Compound  Case  Method  Remark  Co 2p3/2 core-level shift with respect to the substrate line [eV]
bare (0001)-oriented cobalt surface  surface Co atom (bonded to H and 9 Co; level with the adsorbate-free surface's top heavy atom; one of 2 alike) beside the adsorbed product of the step OH* → O* + H* (earlier: OH is adsorbed alone), surface coverage 1.19 nm⁻²  RPBE ΔSCF on r2SCAN+rVV10 geometries  the product may have lower forms; about the mean of a spin-split line  -0.17
uncovered (111) face of CoSi2 with a terminal silicon–cobalt–silicon trilayer  surface Co atom (bonded to 7 Si, and to Ti of the adsorbate; 0.6 Å below the adsorbate-free surface's top heavy atom) beside reacted TiI4 (split into I3Ti (on Co and Si) and I (on Co and Si)), surface coverage 0.91 nm⁻²  PBEsol ΔSCF on r2SCAN+rVV10 geometries  its lab check passed, but had no case like this; other products may be lower  -0.11